Calculated properties

Q: What does r²SCAN give for NaAgCdS2 (P3m1) (remark: doubtful)?
A: The mh* (harmonic average over directions) is 0.309 m₀.

Q: What does GGA-PBEsol give for Sr2H3F (Pn-3m, cubic)?
A: The mh* (harmonic average over directions) is 0.375 m₀, the G_Hill is 28.62 GPa, the polycrystalline Young's modulus (Hill) is 71.24 GPa, the ω_max(Γ) of the simulation cell is 976.7 cm-1, the formation energy referenced to the Fm-3m phases of SrF2 and SrH2 is -3.146 meV per atom and the isotropic Poisson ratio (VRH) is 0.245.

Q: What does AK13 give for LuInSe2 (R-3m)?
A: The mh* (harmonic average over directions) is 0.247 m₀.

Task: estimate the GGA-PBEsol result for YAl3O6 (R-3, rhombohedral).
Answer: mh* (harmonic average over directions) 1.358 m₀, G_Hill 103.7 GPa, polycrystalline Young's modulus (Hill) 260.3 GPa, C11 397.8 GPa, C12 132.5 GPa and C13 66.96 GPa

Q: What does r²SCAN give for ZnScAsSe (R3m)?
A: The mh* (harmonic average over directions) is 1.598 m₀.

Task: estimate the r²SCAN result for KNa2Ag3SbP (R3m, rhombohedral).
Answer: mh* (harmonic average over directions) 0.301 m₀

Q: What does GGA-PBEsol give for BaHfV2O8 (P-3m1) (remark: doubtful)?
A: The mh* (harmonic average over directions) is 2.126 m₀.

Q: What does EV93 give for Ca4Mg2Te5S (C2/m, monoclinic)?
A: The mh* (harmonic average over directions) is 0.439 m₀.

Q: What does r²SCAN give for Ga2SbB2P5 (Cm, monoclinic)?
A: The mh* (harmonic average over directions) is 0.339 m₀.

Task: estimate the r2SCAN+rVV10 result for Ge2SO3 (Cm, monoclinic).
Answer: mh* (harmonic average over directions) 0.488 m₀, ω_max(Γ) of the simulation cell 629.4 cm-1 and formation energy referenced to the P63mc phases of GeS2 and GeO2 134.0 meV per atom

Q: What does r²SCAN give for MgCd4S5 (I-4m2, tetragonal)?
A: The mh* (harmonic average over directions) is 0.464 m₀, the G_Hill is 17.81 GPa, the polycrystalline Young's modulus (Hill) is 48.72 GPa, the C11 is 91.49 GPa and the C12 is 37.95 GPa.

Q: What does GGA-PBEsol give for GaAsO4 (Cmmm)?
A: The mh* (harmonic average over directions) is 1.298 m₀, the G_Hill is 111.7 GPa, the polycrystalline Young's modulus (Hill) is 283.2 GPa, the isotropic Poisson ratio (VRH) is 0.267, the longitudinal sound speed in the polycrystalline material is 7.685 km s⁻¹ and the transverse wave speed cT in a polycrystalline solid is 4.330 km s⁻¹.

Task: estimate the r²SCAN result for CaAl2P2 (R-3m, rhombohedral).
Answer: mh* (harmonic average over directions) 0.242 m₀

Q: What does r2SCAN+D3(BJ)-ATM give for Sc2AsPO6 (R3m, rhombohedral)?
A: The mh* (harmonic average over directions) is 4.582 m₀, the ω_max(Γ) of the simulation cell is 854.7 cm-1 and the formation energy referenced to the R3m phases of ScAsO3 and ScPO3 is 4.145 meV per atom.

Task: estimate the r²SCAN result for LaGaOS2 (Pca21, orthorhombic).
Answer: mh* (harmonic average over directions) 0.711 m₀

Task: estimate the AM05 result for Ag2SiTe3 (Cmc21).
Answer: mh* (harmonic average over directions) 0.500 m₀

Q: What does TASK give for Y2In2GaN5 (R-3m, rhombohedral)?
A: The mh* (harmonic average over directions) is 0.683 m₀.

Task: estimate the GGA-PBEsol result for Sr2Ti2SnO8 (C2/m, monoclinic) (remark: doubtful).
Answer: mh* (harmonic average over directions) 1.732 m₀

Q: What does r²SCAN give for BaCdO2 (R-3m, rhombohedral)?
A: The mh* (harmonic average over directions) is 0.932 m₀.

Q: What does r2SCAN+D3(BJ)-ATM give for LaGaOTe2 (Pca21, orthorhombic)?
A: The mh* (harmonic average over directions) is 0.572 m₀.

Task: estimate the DFT-LDA result for RbLi2Sb (Amm2, orthorhombic) (remark: doubtful).
Answer: mh* (harmonic average over directions) 0.425 m₀

Task: estimate the r²SCAN result for BaSrAu2Si4P6 (Pm).
Answer: mh* (harmonic average over directions) 0.402 m₀, ω_max(Γ) of the simulation cell 505.0 cm-1 and formation energy referenced to the P21/m phases of BaAuSi2P3 and SrAuSi2P3 2.576 meV per atom

Task: estimate the BEEF-vdW result for InAl3As3Sb (P3m1, trigonal) (remark: doubtful: the gap is so narrow that the bands may be inverted).
Answer: mh* (harmonic average over directions) 0.145 m₀

Task: estimate the TASK result for CsBiS2 (R-3m, rhombohedral).
Answer: mh* (harmonic average over directions) 1.038 m₀

Q: What does GGA-PBEsol give for potassium hexafluorotantalate(V) (R-3m, rhombohedral)?
A: The mh* (harmonic average over directions) is 3.743 m₀, the G_Hill is 4.45 GPa, the polycrystalline Young's modulus (Hill) is 12.16 GPa, the ΔE relative to R-3 is 19.54 meV per atom and the longitudinal sound speed in the polycrystalline material is 2.220 km s⁻¹.

Task: estimate the DFT-LDA result for Ca5Mg3Si4 (P-43m, cubic) (remark: doubtful).
Answer: mh* (harmonic average over directions) 7.646 m₀

Task: estimate the r²SCAN result for SrPbCdO2ICl (Cm, monoclinic).
Answer: mh* (harmonic average over directions) 1.106 m₀

Q: What does r²SCAN give for Sr2Ca2Zn2BiAs3 (Cm, monoclinic)?
A: The mh* (harmonic average over directions) is 0.179 m₀, the ω_max(Γ) of the simulation cell is 251.8 cm-1 and the formation energy referenced to the Cmc21 phases of SrCaZnAs2 and SrCaZnBi2 is 13.07 meV per atom.

Q: What does DFT-LDA give for HgP2 (Pna21)?
A: The mh* (harmonic average over directions) is 0.411 m₀.

Task: estimate the r²SCAN result for Rb2Sc2F4Br3Cl (I4mm, tetragonal).
Answer: mh* (harmonic average over directions) 1.571 m₀, ω_max(Γ) of the simulation cell 559.6 cm-1 and formation energy referenced to the P4/mmm phases of RbScF2Cl2 and RbScF2Br2 2.161 meV per atom

Q: What does r2SCAN+SOC give for Na2AgF3 (Immm, orthorhombic)?
A: The mh* (harmonic average over directions) is 2.047 m₀.

Q: What does r2SCAN+SOC give for Li2ZnSnSTe3 (Cm) (remark: doubtful)?
A: The mh* (harmonic average over directions) is 0.411 m₀.